Calculated properties

## FeCl2 (C2/m)
r²SCAN+U+rVV10 results
C46: -4.7 GPa

## rhombohedral Y2PdTe (R-3m)
r²SCAN+rVV10 results
V/N: 27 Å³/atom

## monoclinic LiSn2BrCl4 (C2/m)
r²SCAN+rVV10 shifted to the HSE06 gap results
principal refractive index at 589 nm (axis inclined 27° to c): 2.22
real part of the refractive index for E ∥ b at 589 nm: 2.46
real part of the refractive index at 589 nm with the electric field 52° off the a axis: 2.51

## Ti2Ta2Mo (C2/m)
r²SCAN results
mean Ti Bader volume: 11.8 Å^3
mean Ta Bader volume: 20.7 Å^3
mean Mo Bader volume: 20.4 Å^3

## Ti2IrPdAl2 (P-6m2)
r²SCAN results
CIE L*: 80
a*: 0.00
color parameter b*: 3
CIELAB chroma C*: 3

## Rh2Se (Cmcm)
r²SCAN+rVV10 results
compression modulus: 67 GPa

## hexagonal CrP3O9 (P-6c2)
r²SCAN+U results
electron effective mass along [001]: 14 m₀

## La2AgAu4Al3 (P-4m2)
r²SCAN results
mean Bader effective charge Q_B of La: 1.65 e
mean Bader effective charge Q_B of Ag: -0.21 e
mean Bader effective charge Q_B of Au: -1.92 e
mean Bader effective charge Q_B of Al: 1.53 e